{"formula": "Mg3NP", "sg": "Pnma", "xc": "DFT (LDA)", "calculated widest gap near the Fermi level [eV]": 1.564, "calculated gap between filled and empty levels [eV]": 1.564}
{"formula": "Ga6P5N", "sg": "Cm", "case": "Zn(Ga) (site 2 of 4), 1/18 substitution", "xc": "r2SCAN+rVV10", "calculated widest gap near the Fermi level [eV]": 0.416, "calculated gap between filled and empty levels [eV]": 0.000}